Compound; Space group; Case; Method; Remark; Result
amorphous InGaO_x (In/Ga = 1/2); -; "Ga atom (neighbours O at 1.83, 1.89 and 1.90 Å; H at 1.57 Å; nearest metal Ga at 3.12 Å; 1.57 Å from the defect) at interstitial H (charge -1; as H on metal; nearest metals Ga at 1.6 Å, Ga at 2.2 Å, Ga at 2.6 Å, In at 2.8 Å and Ga at 3.1 Å)"; HSE06 ΔSCF on r²SCAN geometries; "not checked against measurements; a learned potential made the glass; usually not the lowest form at this charge; without the cell's charged background, about 0.2 eV higher per unit of positive charge"; Ga 2p BE shift vs. mean Ga BE of the defect-free film -0.58 eV
PZT 50/50; R3m, no. 160; palladium interstitial defect; HSE06; -; "dNN(Pd–O) at q = +4 1.99 angstrom; dNN(Pd–O) at q = +3 2.01 angstrom; dNN(Pd–O) at q = +2 2.01 angstrom; dNN(Pd–O) at q = +1 2.18 angstrom; dNN(Pd–O) at q = 0 2.09 angstrom"